{"compound": "Al substituting for Ni at the coincidence interface of Si-terminated NiSi2(111) with O-terminated α-quartz SiO2(0001)", "system": "substituting for Ni 1.3 Å from the interface plane, one solute atom per 0.88 nm², matched at 7:4 surface cells, rotated by 19.1°, SiO2 strained by 2.4% and 2.4%", "method": "r2SCAN", "remark": "not checked against measurements; an idealized interface, with no sites tried inside the SiO2; the partner has distorted", "segregation energy from a substitutional site in bulk NiSi2 (negative if bound) [eV]": -1.64}
{"compound": "As replacing Si at the NiSi2(111)/TiN(111) coincidence interface (Si-terminated NiSi2, N-terminated TiN)", "system": "one solute per 0.88 nm² of interface, lattice-matched at 7:12 surface cells with a 10.9° twist, mismatch strain of -2.8% and -2.8% taken up by TiN", "method": "r2SCAN", "remark": "not checked against measurements; an idealized interface, with no sites tried inside the TiN", "segregation energy from a substitutional site in bulk NiSi2 (negative if bound) (most stable site) [eV]": -0.55}
{"compound": "Al_Si substitutional defect at the coincidence interface formed by the Si-terminated (111) surfaces of NiSi2 and zinc-blende SiC", "system": "one solute per 1.13 nm² of interface, lattice-matched at 9:13 surface cells with a 13.9° twist, mismatch strain of 2.9% and 2.9% taken up by SiC", "method": "RPBE", "remark": "not checked against measurements; an idealized interface, with no sites tried inside the SiC", "segregation energy from a substitutional site in bulk NiSi2 (negative if bound) (most stable site) [eV]": 0.08}
{"compound": "Co on a Ni site at the Σ5 (310)[001] symmetric tilt grain boundary of CaF2-type NiSi2", "system": "solute swapped for a Ni atom 1.9 Å from the plane of the boundary, one per 0.92 nm² of boundary area", "method": "r2SCAN", "remark": "not checked against measurements", "segregation energy from a substitutional site in bulk NiSi2 (negative if bound) [eV]": 0.20}